Task: estimate the HSE06 result for Be2Cd3S4Te (space group R3m) (remark: doubtful: it includes the strain energy of another functional's geometry).
Answer: enthalpy of formation -0.68 eV/atom

Task: estimate the SevenNet-0 (machine-learned potential) result for CuYO3 (space group Pm-3m).
Answer: enthalpy of formation -1.83 eV/atom

Q: What does LDA give for SnCd2SSe2 (space group P-3m1) (remark: doubtful: it includes the strain energy of another functional's geometry)?
A: The enthalpy of formation is -0.47 eV/atom.

Q: What does PET-OMat-S (machine-learned potential) give for AlOsNbMg (space group F-43m)?
A: The enthalpy of formation is -0.30 eV/atom.

Q: What does LDA give for Mo3Nb2 (space group R-3m)?
A: The enthalpy of formation is -0.12 eV/atom.

Q: What does r²SCAN give for AlGa3In4Sb8 (space group P-4m2)?
A: The enthalpy of formation is -0.22 eV/atom.

Task: estimate the LAK result for Ti2ZrPb3O9 (space group Cm) (remark: doubtful: it includes the strain energy of another functional's geometry).
Answer: enthalpy of formation -2.73 eV/atom

Task: estimate the r²SCAN result for ZnMn3Ca4 (space group Pmm2).
Answer: enthalpy of formation 0.11 eV/atom

Q: What does optB88-vdW give for IrLuSi3 (space group I4mm) (remark: doubtful: it includes the strain energy of another functional's geometry)?
A: The enthalpy of formation is -0.61 eV/atom.

Q: What does RPA@r2SCAN give for Mg2SOCl2 (space group C2)?
A: The enthalpy of formation is -1.78 eV/atom.

Task: estimate the GGA-PBEsol result for Ag5Ni3 (space group Cmmm) (spins ferromagnetic).
Answer: enthalpy of formation 0.23 eV/atom

Task: estimate the PET-OMat-S (machine-learned potential) result for Cu2Ni3Co (space group P-3m1).
Answer: enthalpy of formation 0.04 eV/atom

Q: What does HSE06 give for Mg5HgS4Te2 (space group P3m1)?
A: The enthalpy of formation is -1.11 eV/atom.

Q: What does PET-MAD-S 1.6 (machine-learned potential) give for Tl6Zr (space group Fm-3m)?
A: The enthalpy of formation is 0.03 eV/atom.

Task: estimate the GGA-PBEsol result for rhombohedral BiBa2SbO6.
Answer: enthalpy of formation -2.17 eV/atom

Q: What does LDA give for Cu3LaP2 (space group P-3m1) (remark: doubtful: it includes the strain energy of another functional's geometry)?
A: The enthalpy of formation is -0.62 eV/atom.

Q: What does rVV10 give for TaVCS2 (space group P3m1)?
A: The enthalpy of formation is -0.88 eV/atom.

Task: estimate the GGA-PBEsol result for YO2 (space group P42/mnm).
Answer: enthalpy of formation -2.56 eV/atom

Task: estimate the LDA result for InZn5Sc6 (space group Cmmm).
Answer: enthalpy of formation -0.43 eV/atom

Q: What does GGA-PBEsol give for PdCo2CrN (space group P4/mmm)?
A: The enthalpy of formation is -0.14 eV/atom.

Task: estimate the GGA-PBEsol result for Hg2Zn2S3Te (space group P4mm).
Answer: enthalpy of formation -0.21 eV/atom

Task: estimate the r²SCAN result for Hg2Ga2S3Te (space group Pm).
Answer: enthalpy of formation -0.31 eV/atom

Task: estimate the PET-OMat-S (machine-learned potential) result for HfZrSe2Te2 (space group P2/m) (remark: doubtful: it includes the strain energy of another functional's geometry).
Answer: enthalpy of formation -1.09 eV/atom

Task: estimate the RPA@r2SCAN result for Ni2Ta (space group Cmmm).
Answer: enthalpy of formation -0.10 eV/atom